tetragonal Ba2ZrTiO6 [P4/mmm, tetragonal], +1% axial strain in the [110] direction by PET-MAD-S 1.6 (machine-learned potential) => elastic strain energy 1.115 meV per atom, uniaxial stress (tension positive) 2.557 GPa
hexagonal ZnTe [P63mc, hexagonal], +0.5% axial strain in the [0001] direction by Stillinger-Weber (force field) => elastic strain energy 0.133 meV per atom, uniaxial stress (tension positive) 0.306 GPa
NbW3S8, two-dimensional crystal, uniaxial strain of +2.4% parallel to the shortest primitive vector by PET-MAD-S 1.6 (machine-learned potential) => elastic strain energy 6.632 meV per atom, in-plane uniaxial stress (+ tensile, − compressive) 2.746 N/m
trigonal CdHgSTe [P3m1, trigonal], +2% biaxial strain in (0001), no Poisson relaxation by PW91 => elastic strain energy 7.620 meV per atom, average in-plane stress (tensile positive) 1.820 GPa
rhombohedral Al2S3 [R-3c, rhombohedral], +3% biaxial strain in (0001), no Poisson relaxation by GGA-PBE => elastic strain energy 21.72 meV per atom, average in-plane stress (tensile positive) 6.264 GPa
InGa3Se4 [Cm], +1.6% biaxial strain in the (100) plane by rev-vdW-DF2 => elastic strain energy 3.546 meV per atom, average in-plane stress (tensile positive) 1.392 GPa
monoclinic Co2GeSi [P21, monoclinic], -2.4% biaxial strain in (100), no Poisson relaxation by GGA-PBE => elastic strain energy 20.42 meV per atom, average in-plane stress (tensile positive) -12.16 GPa
hexagonal MoRu9 [P-6m2, hexagonal], (0001)-plane biaxial strain: -0.5% by PET-OMat-S (machine-learned potential) => elastic strain energy 1.307 meV per atom, average in-plane stress (tensile positive) -3.054 GPa
Hf7ZrN8 [P-6m2], -1% biaxial strain in the (10-10) plane by MACE-MPA-0 (machine-learned potential) => elastic strain energy 4.144 meV per atom, average in-plane stress (tensile positive) -5.765 GPa
monoclinic InGa2AlP4 [Cm, monoclinic], (010)-plane biaxial strain: -2% by GGA-PBE => elastic strain energy 9.110 meV per atom, average in-plane stress (tensile positive) -3.269 GPa
hexagonal WS2 [P63/mmc, hexagonal], (0001)-plane biaxial strain: +1% by PBE+D3(BJ) => elastic strain energy 3.088 meV per atom, average in-plane stress (tensile positive) 2.922 GPa
In2SeS, two-dimensional crystal, biaxial in-plane strain ε = -1.2% by BLYP => elastic strain energy 2.246 meV per atom, average in-plane stress σ2D (+ tensile, − compressive) -0.759 N/m
orthorhombic AgCu2Sn [Pmn21, orthorhombic], (001)-plane biaxial strain: -0.5% by PET-OMAD-S (machine-learned potential) => elastic strain energy 0.332 meV per atom, average in-plane stress (tensile positive) -0.696 GPa
wurtzite ZnO, +1.2% axial strain in the [0001] direction by LDA => elastic strain energy 0.723 meV per atom, uniaxial stress (tension positive) 1.693 GPa
trigonal MnZnOTe [P3m1, trigonal], +2% biaxial strain in (0001), no Poisson relaxation by CHGNet 0.3.0 (machine-learned potential) (remark: doubtful: it relaxed to a cell whose proportions differ from the given one's by over 8%) => elastic strain energy 6.101 meV per atom, average in-plane stress (tensile positive) 2.130 GPa
MoSe2, two-dimensional crystal, -2.4% in-plane uniaxial strain perpendicular to the shortest lattice vector by Stillinger-Weber (force field) => elastic strain energy 5.997 meV per atom, in-plane uniaxial stress (+ tensile, − compressive) -2.537 N/m
monoclinic SnGe4Te5 [Cm, monoclinic], +2.4% biaxial strain in (001), no Poisson relaxation by GGA-PBE => elastic strain energy 9.303 meV per atom, average in-plane stress (tensile positive) 2.098 GPa
trigonal GeBi2Sb2Se7 [P3m1, trigonal], applied [1-100]–[0001] shear of +3% by rev-vdW-DF2 => elastic strain energy 2.304 meV per atom, shear stress 0.933 GPa
orthorhombic VW2NbS8 [Pmm2, orthorhombic], +1.5% biaxial strain in (010), no Poisson relaxation by PBE+D3(BJ) => elastic strain energy 6.008 meV per atom, average in-plane stress (tensile positive) 3.685 GPa
Mo2SeTe3, two-dimensional crystal, uniaxial strain of -1% parallel to the shortest primitive vector by GGA-PBE => elastic strain energy 1.063 meV per atom, in-plane uniaxial stress (+ tensile, − compressive) -0.888 N/m
fcc Cu, +2% biaxial strain in (001), no Poisson relaxation by PET-OMAD-S (machine-learned potential) => elastic strain energy 8.583 meV per atom, average in-plane stress (tensile positive) 5.690 GPa
monoclinic PbZn3Se2Te2 [Cm, monoclinic], (010)-plane biaxial strain: -1.2% by GGA-PBEsol => elastic strain energy 1.766 meV per atom, average in-plane stress (tensile positive) -0.778 GPa
trigonal ScGaN2 [P3m1, trigonal], (11-20)-plane biaxial strain: +2% by BLYP => elastic strain energy 8.036 meV per atom, average in-plane stress (tensile positive) 4.674 GPa
orthorhombic Ge3Si [Pmn21, orthorhombic], +0.75% axial strain in the [001] direction by LDA => elastic strain energy 0.580 meV per atom, uniaxial stress (tension positive) 1.153 GPa
orthorhombic Ti2SiGeO8 [Imm2, orthorhombic], -3% biaxial strain in (001), no Poisson relaxation by GGA-PBEsol => elastic strain energy 29.42 meV per atom, average in-plane stress (tensile positive) -18.00 GPa
FePt2Ni9 [P4/mmm], +1% uniaxial strain along [001] by PET-OMat-S (machine-learned potential) => elastic strain energy 0.581 meV per atom, uniaxial stress (tension positive) 1.597 GPa
rhombohedral In4PAs3 [R3m, rhombohedral], +2.4% axial strain along [11-20] at fixed cross-section by GFN1-xTB (tight binding) => elastic strain energy 3.965 meV per atom, uniaxial stress (tension positive) 1.889 GPa
ZrSnS4, two-dimensional crystal, +1.6% in-plane uniaxial strain perpendicular to the shortest lattice vector by rev-vdW-DF2 => elastic strain energy 1.691 meV per atom, in-plane uniaxial stress (+ tensile, − compressive) 0.845 N/m
tetragonal SiS2, (001)-plane biaxial strain: +1.5% by r²SCAN => elastic strain energy 0.720 meV per atom, average in-plane stress (tensile positive) 0.399 GPa
Ge2SSe3 [C2], +2% biaxial strain in the (100) plane, other dimensions held by SevenNet-0 (machine-learned potential) => elastic strain energy 1.897 meV per atom, average in-plane stress (tensile positive) 0.515 GPa
In7AlAs8 [Pmm2], +4.5% biaxial strain in the (001) plane by r²SCAN => elastic strain energy 25.93 meV per atom, average in-plane stress (tensile positive) 3.139 GPa
monoclinic W3GeSi5 [Cm, monoclinic], (001)-plane biaxial strain: +2.4% by PET-OMAD-S (machine-learned potential) => elastic strain energy 21.30 meV per atom, average in-plane stress (tensile positive) 10.11 GPa